Calculated properties

Calculations on a C atom (bonded to H and 2 O) of intact adsorbed HCOOH on amorphous HfO2 with 6.7 F per nm² (coverage 0.84 per nm²) with r2SCAN ΔSCF on r2SCAN+rVV10 geometries (remark: not checked against measurements; one small patch, and a learned potential made the glass; the surface is metastable, as it has a lower form; at best metastable, as a reacted form is lower; a bond of the surface opens) yield a ΔEIS(C 1s) relative to C bonded to H and 2 O in gaseous HCOOH of 1.64 eV.